First-principles data

1. 2-atom ruthenium cluster on the bare (110) surface of rutile TiO₂, lowest-lying isomer found, unreacted with the support: HSE06+D3(BJ)//r²SCAN+rVV10 (remark: the same calculation in r2SCAN+rVV10 missed its lab check; the program warned about an electronic state; depends on the slab's thickness) cluster binding energy per atom vs. separated adatoms on the surface (positive = bound) 0.65 eV, energy required to detach a single atom from the cluster onto the bare surface as an isolated adatom 1.29 eV, binding energy per atom relative to free atoms (positive = bound) 2.97 eV